First-principles data

DD-r2SCAN gives Al(Ga)-V(Ga) in wurtzite gallium nitride (net spin 2 μB at charge +1 and 3 μB at charge 0, in a metastable form at charge +1) (remark: may be a broken-symmetry spin state; the spin is unsure; the carrier's state changes on the way, so the curve is extrapolated; the carrier changes its orbital on the way; such barriers missed their lab check, and real ones can be far lower) a Marcus capture barrier (electron capture at charge +1) of 2.37 eV. HISS predicts that C on O's site in HfZrO4 [Pc] (on the O site with 2 Hf + 2 Zr neighbours at a mean 2.19 Å, net spin 0 μB at charge +4 and 1 μB at charge +3, in a metastable form at charge +4) (remark: it has rearranged away from the named sites; such barriers missed their lab check, and real ones can be far lower) has a Marcus capture barrier (electron capture at charge +4) of 0.53 eV. r2SCAN gives the point defect Nb(Mg) in periclase (magnesium oxide) (net spin 1 μB at charge +2 and 2 μB at charge +1) (remark: the carrier changes its orbital on the way; such barriers missed their lab check, and real ones can be far lower) a Marcus capture barrier (electron capture at charge +2) of 0.51 eV and a Marcus capture barrier (hole capture at charge +1) of 0.56 eV. HSE06 gives the point defect Re(Mo) in molybdenite (molybdenum disulphide) [No. 194] (net spin 0 μB at charge +1 and 1 μB at charge 0) (remark: the carrier changes its orbital on the way; such barriers missed their lab check, and real ones can be far lower) a Marcus capture barrier (electron capture at charge +1) of 0.03 eV, a classical capture barrier from the configuration-coordinate curves (hole capture at charge 0) of 0.43 eV and a Marcus capture barrier (hole capture at charge 0) of 0.71 eV. HISS predicts that the point defect N(O) in bixbyite indium(III) oxide [No. 206] (net spin 1 μB at charge +2 and 0 μB at charge +1) (remark: one charge is never the lowest (negative U); the host also self-traps holes; such barriers missed their lab check, and real ones can be far lower) has a Marcus capture barrier (hole capture at charge +1) of 0.07 eV. HSE06 gives In(Si)-O(i) in diamond cubic silicon (net spin 0 μB at charge +1 and 1 μB at charge 0) (remark: other motions may carry the capture; such barriers missed their lab check, and real ones can be far lower) a Marcus capture barrier (electron capture at charge +1) of 0.48 eV.